Simulation summary

I4/m Nb5Se4(110) on P4/nmm BaHCl(101) / r²SCAN+rVV10 with HSE06 band edges (remark: this method failed a lab check: a barrier's change between two metals on one substrate) / n-SBH 1.35 eV / p-SBH 3.08 eV
BiO₂(100) grown on SrCaGe(001) / r²SCAN+rVV10 / work of separation 2.35 J/m2 / minimum interfacial distance 1.81 Å / interface dipole potential step ΔV 1.26 eV
Ra(100) grown on WSi₂(001) / r²SCAN+rVV10 / work of separation 1.54 J/m2 / minimum interfacial distance 3.07 Å / contact potential V_c -2.33 eV
Ir₂P(111) grown on Ti₂O₃(0001), fit 2 / r²SCAN+rVV10 / work of separation 2.54 J/m2 / minimum interfacial distance 2.27 Å
PaIr₃(110) grown on LaFeO₃(100) / r²SCAN+rVV10 (remark: this method failed a lab check: work of separation) / work of separation 2.81 J/m2
P-3m1 Ta2C(01-11) on Pnma YScO3(001) / r²SCAN+rVV10 with HSE06 band edges (remark: this method failed a lab check: a barrier's change between two metals on one substrate) / n-SBH 2.41 eV / p-SBH 3.90 eV
TiIr₃(111) grown on ZrIr₃(111) / r²SCAN+rVV10 / work of separation 6.05 J/m2 / minimum interfacial distance 2.70 Å / contact potential V_c 0.202 eV
Mg(0001) grown on CdTe(110) / r²SCAN+rVV10 (remark: this method failed a lab check: work of separation) / work of separation 0.544 J/m2